Computed values

| Formula | Space group | Method | Computed minimum direct band gap (G0W0+SOC) [eV] | Computed G₀W₀+SOC gap difference Eg(direct) − Eg(fundamental) [eV] |
|---|---|---|---|---|
| BaSrTe₂ | No. 166 | G0W0@r2SCAN (with r2SCAN's spin-orbit coupling added) | 3.44 | 0.62 |
| TlBi₂Cl₇ | No. 2 | G0W0@r2SCAN (with r2SCAN's spin-orbit coupling added) | 4.40 | 0.10 |
| Tl₃NbS₄ | No. 217 | G0W0@r2SCAN (with r2SCAN's spin-orbit coupling added) | 3.20 | 0.26 |
| Cs2NaBiCl6 | Fm-3m | G0W0@r2SCAN (with r2SCAN's spin-orbit coupling added) | 5.52 | 0.31 |
| KScO₂ | No. 166 | G0W0@r2SCAN | 6.87 | 0.56 |
| antifluorite K2Se | Fm-3m | G0W0@r2SCAN (with r2SCAN's spin-orbit coupling added) | 4.09 | 0.09 |